Calculated properties

According to DFT (PBEsol), Pb₃SnSe₃Te in Amm2 (biaxial ε_∥ = -1%, (001) plane) has a ΔE vs. the undeformed cell of 1.887 meV/atom and a mean in-plane normal stress in the tension-positive convention of -1.036 GPa.
At the MS1 level, Au₂CdZn in P4/mmm (Cmmm starting structure) shows a calculated E_g of 0.0 eV.
According to HSE06+D3(BJ), BiAs7S12 in Pm (-0.8% biaxial strain in the (010) plane) has a calculated E_g^dir of 1.652 eV.
At the DFT (PBEsol) level, NaSc₂BiO₆ in R3 (remark: doubtful) shows a m_h* (harmonic average over directions) of 4.665 mₑ.